optB88-vdW//r2SCAN+rVV10 predicts that the reaction HBpin → B(pin)* + H* (HBpin = pinacolborane) on bare Ru(0001) (1.01 nm² cell) (remark: not checked against measurements) has a final-state energy with products adsorbed, relative to reactants at infinite separation of -1.62 eV.
optB88-vdW//r2SCAN+rVV10 predicts that the reaction GaMe3 → GaMe2* + Me* (GaMe3 = trimethylgallium) at a full inhibitor layer of butanethiol (bound by BuSH → C4H9S* + ½ H2; 5.9 per nm²), less one molecule per cell, on clean (110) facet of Mo (A = 1.54 nm² per cell) (remark: not checked against measurements) has a final-state energy with products adsorbed, relative to reactants at infinite separation of -0.67 eV.
rev-vdW-DF2//r2SCAN+rVV10 gives the etch step HCl(g) → Cl (on 1 Ru) + H (on 1 O) (HCl splitting its H-Cl bond, starting over Ru and O) on bare RuO2(110) surface (surface area of 1.18 nm² per cell) (remark: not checked against measurements; its electronic state is in doubt; r2SCAN+rVV10's magnetism here may be an artefact) a reaction energy relative to the separated reactants of -2.02 eV.
optB88-vdW//rev-vdW-DF2 gives CH3OH* → CH3O* + H* on Rh(111) already carrying 3.0 × 10¹⁴ CH2CHCH2/cm² (in-plane cell area 1.01 nm²) (remark: not checked against measurements) a ΔE of reaction with adsorbates at infinite separation of -0.12 eV.
r2SCAN+rVV10//rev-vdW-DF2 gives the reaction Ta(CH3CH(CH2)CH3)Cl4* → TaCl4* + CH3CH(CH2)CH3* on Al-terminated Al3Ta(110) (remark: this method puts whole depositions too far uphill; the program warned about an electronic state) a ΔE of reaction with adsorbates at infinite separation of -0.86 eV.
optB88-vdW//r2SCAN+rVV10 predicts that the reaction O-H* + Mo(NtBu)2(NMe2)2 → O-Mo(NtBu)2(NMe2)* + HNMe2 (Mo(NtBu)2(NMe2)2 = bis(tert-butylimido)bis(dimethylamido)molybdenum) on a-Ta2O5 slab with 4.7 surface OH per nm² (A = 1.27 nm² per cell) (remark: not checked against measurements; one patch of a glass that a learned potential made; the slab has a lower form) has a final-state energy with products adsorbed, relative to reactants at infinite separation of -2.48 eV, a ΔE, separated reactants → separated products of -1.45 eV and an energy required to desorb the gaseous product of 1.03 eV.
optB88-vdW//rev-vdW-DF2 predicts that the reaction Ru(cyclo[CCHCHCHCHCH])(chd)* → Ru(chd)* + cyclo[CCHCHCHCHCH]* on Ru/Si-terminated CsCl-type RuSi(110) (chd: 1,3-cyclohexadiene) (remark: this method puts whole depositions too far uphill) has a ΔE of reaction with adsorbates at infinite separation of 0.18 eV.
r2SCAN+rVV10 gives the reaction [C4H9O3P]H* + HfCp(NMe2)3 → [C4H9O3P]Hf(C5H5)(NMe2)2* + HNMe2 (HfCp(NMe2)3 = (cyclopentadienyl)tris(dimethylamido)hafnium) at a full inhibitor layer of butylphosphonic acid (bound by BuPO3H2 + OH* → PC4H10O3* + H2O; 3.4 per nm²), less one molecule per cell, on a-SiO2 slab with 4.1 surface OH per nm² (A = 1.45 nm² per cell) (remark: not checked against measurements; one patch of a glass that a learned potential made; the slab has a lower form) a final-state energy with products adsorbed, relative to reactants at infinite separation of -1.81 eV and a ΔE, separated reactants → separated products of -1.21 eV.